SrLaMgTaO$_6$ (P2$_1$) by DFT-HSE06 → average volume per atom 12.7 Å^3/atom
Zr$_2$CO (C2/c), He interstitial ($\mathrm{He_{i}}$) by DFT-r2SCAN → net spin moment change of the simulation cell after inserting one helium atom 0.00 μ_B